BaPbSi2O6 (P21) by r2SCAN+rVV10 -> rigidity modulus 27 GPa, Young's modulus 67 GPa